{"formula": "orthorhombic Ti2CSi", "sg": "Imm2, orthorhombic", "case": "(100) surface plane, t_film = 7.3 Å", "xc": "GGA-PBEsol", "work function φ [eV]": 4.14}